Simulation summary

## F-terminated Si(100)-(2×1) (one F per dimer atom), etch step (*Si)2(*SiF)Si• + HCl(g) → (*Si)2(*SiF)SiCl + H(g) (the dangling bond taking Cl from HCl), lateral cell size: 1.18 nm²
r2SCAN+rVV10 results
change in the cell's outward dipole (at the transition state, from the surface before the step): 0.00 e Å
Hirshfeld charge of the reacting Si atom (at the transition state): 0.08 e
Hirshfeld charge of the reacting Cl atom (at the transition state): -0.06 e
Hirshfeld charge of the reacting H atom (at the transition state): 0.03 e
change in the cell's outward dipole (after the step, with any gaseous product gone, from the surface before the step): -0.06 e Å